First-principles data

## bare Ru(0001), tetrakis(dimethylamido)hafnium adsorbed on a full inhibitor layer of p-toluidine (bound by toluidine → C7H8N* + ½ H2; 1.9 per nm²), 1.57 nm² cell
transition-state theory on r2SCAN+rVV10 results
remark: not checked against measurements; with estimated vibrations
E$_{a}$(molecular desorption, 250 °C) in the Arrhenius rate law: 0.76 eV
log₁₀ of the Arrhenius prefactor for desorption of the intact molecule, in s⁻¹, at 250 °C: 19.1
log10 of the first-order rate constant for molecular desorption in s⁻¹ at 150 °C: 10.0
log10 of the first-order rate constant for molecular desorption in s⁻¹ at 250 °C: 11.8
log10 of the first-order rate constant for molecular desorption in s⁻¹ at 350 °C: 12.9

## clean (110) facet of W, tetrakis(dimethylamido)hafnium adsorbed on a full inhibitor layer of pentanenitrile (bound by BuCN → C5H8N* + ½ H2; 2.7 per nm²), in-plane cell area 1.48 nm²
transition-state theory on r2SCAN+rVV10 results
remark: not checked against measurements; with estimated vibrations
E$_{a}$(molecular desorption, 250 °C) in the Arrhenius rate law: 0.81 eV
log₁₀ of the Arrhenius prefactor for desorption of the intact molecule, in s⁻¹, at 250 °C: 19.1
log10 of the first-order rate constant for molecular desorption in s⁻¹ at 150 °C: 9.5
log10 of the first-order rate constant for molecular desorption in s⁻¹ at 250 °C: 11.3
log10 of the first-order rate constant for molecular desorption in s⁻¹ at 350 °C: 12.6

## a-HfO$_{2}$ with an OH site density of 6.7 sites/nm², octylphosphonic acid adsorbed, in-plane cell area 2.39 nm²
transition-state theory on rev-vdW-DF2//r2SCAN+rVV10 results
remark: not checked against measurements; one patch of a glass that a learned potential made
E$_{a}$(molecular desorption, 250 °C) in the Arrhenius rate law: 2.03 eV
log10 of the first-order rate constant for molecular desorption in s⁻¹ at 150 °C: -2.0
log10 of the first-order rate constant for molecular desorption in s⁻¹ at 250 °C: 2.7
log10 of the first-order rate constant for molecular desorption in s⁻¹ at 350 °C: 5.8
log10 of the first-order rate constant for molecular desorption in s⁻¹ at 450 °C: 8.0

## a-SiO$_{2}$ with an OH site density of 4.1 sites/nm², bis(cyclopentadienyl)nickel adsorbed on a full inhibitor layer of (dimethylamino)trimethylsilane (bound by SiMe3(NMe2) + H* → SiC3H9* + C2H7N; 2.8 per nm²), less one molecule per cell,, in-plane cell area 1.45 nm²
transition-state theory on r2SCAN+rVV10 results
remark: not checked against measurements; one patch of a glass that a learned potential made; the slab has a lower form; with estimated vibrations
E$_{a}$(molecular desorption, 250 °C) in the Arrhenius rate law: 0.57 eV
log₁₀ of the Arrhenius prefactor for desorption of the intact molecule, in s⁻¹, at 250 °C: 16.2
log10 of the first-order rate constant for molecular desorption in s⁻¹ at 150 °C: 9.4
log10 of the first-order rate constant for molecular desorption in s⁻¹ at 250 °C: 10.7
log10 of the first-order rate constant for molecular desorption in s⁻¹ at 350 °C: 11.6

## TiN(111), with a full layer of NH in the places of the next N, tricarbonyl(2,3-dimethylbutadiene)ruthenium adsorbed, 0.93 nm² cell
transition-state theory on r2SCAN+rVV10 results
remark: not checked against measurements
E$_{a}$(molecular desorption, 250 °C) in the Arrhenius rate law: 0.56 eV
log₁₀ of the Arrhenius prefactor for desorption of the intact molecule, in s⁻¹, at 250 °C: 18.1
log10 of the first-order rate constant for molecular desorption in s⁻¹ at 150 °C: 11.3
log10 of the first-order rate constant for molecular desorption in s⁻¹ at 250 °C: 12.6